DFT results

[HSE06 on r²SCAN geometries] heavily I-doped In2O3 (Ia-3) with 2.08% substitution on the O sublattice (9.5×10²⁰ cm⁻³), periodic neutral impurities, r2SCAN lattice of the undoped host, spin-orbit coupling neglected (remark: not checked against measurements): band velocity at EF normalised to the undoped value after correction for band folding by the dopant array = 1.01, Bloch spectral weight of the unfolded band at the Fermi level EF = 95 %, I contribution to the band at the Fermi level = 1.6 %, fraction of the band on the replaced host atom prior to doping, at the Fermi surface = 1.0 %
[TASK on r²SCAN geometries] GaN (P63mc) with Sn on 1.39% of the N sites (6.1×10²⁰ cm⁻³), periodic array of neutral dopants, at the undoped r2SCAN lattice, no spin-orbit coupling (remark: not checked against measurements): unfolded valence-band group velocity relative to the undoped host at the one-hole-per-dopant Fermi level = 0.97, unfolded VB spectral weight retention at the one-hole-per-dopant level = 72 %, valence-band weight on Sn at the depth one hole per dopant would empty the band to = 0.2 %, original-atom share of the valence band before doping at the one-hole-per-dopant level = 1.1 %
[r²SCAN on r²SCAN+rVV10 geometries] Mo-site-doped 2H-MoTe2 (P63/mmc) with an atomic ratio V/(Mo + V) of 3.12% (4.1×10²⁰ cm⁻³), bulk layered compound, periodic impurities in the neutral charge state, lattice vectors from r2SCAN+rVV10 before doping, SOC off (remark: not checked against measurements; the mass is rough, as the band is strongly mixed): band velocity at EF normalised to the undoped value after correction for band folding by the dopant array = 0.93
[DFT-r2SCAN] α-phase Ga2O3 (space group R-3c) with 2.08% of the O atoms replaced by Cl (1.3×10²¹ cm⁻³), periodic neutral impurities, r2SCAN lattice of the undoped host, spin-orbit coupling neglected (remark: not checked against measurements): band velocity at EF normalised to the undoped value after correction for band folding by the dopant array = 0.99, Bloch spectral weight of the unfolded band at the Fermi level EF = 98 %, Cl contribution to the band at the Fermi level = 1.0 %, fraction of the band on the replaced host atom prior to doping, at the Fermi surface = 1.0 %